{"compound": "monoclinic W2Co3Pt4", "space_group": "C2/m", "method": "PET-OMat-S (machine-learned potential)", "V/N [A^3/atom]": 14}